Simulation summary

CaCdZnO3 in P3m1; SevenNet-l3i5 (machine-learned potential); elastic stiffness c44: 19.50 GPa
C2SiTi in P3m1; MACE-MPA-0 (machine-learned potential); elastic stiffness c44: 52.37 GPa; Voigt-Reuss-Hill Poisson ratio ν_VRH: 0.316; aggregate compressional wave velocity V_P: 8.986 km s⁻¹; S-wave velocity of the polycrystalline material: 4.664 km s⁻¹; elastic Debye temperature θ_D: 680.7 K
Ga2NP in P-4m2; DFT-PBEsol; elastic stiffness c44: 84.31 GPa
Cu6AuSn in P4/mmm; SevenNet-l3i5 (machine-learned potential); elastic stiffness c44: 36.83 GPa; Voigt-Reuss-Hill Poisson ratio ν_VRH: 0.394; aggregate compressional wave velocity V_P: 4.060 km s⁻¹; S-wave velocity of the polycrystalline material: 1.699 km s⁻¹; elastic Debye temperature θ_D: 237.9 K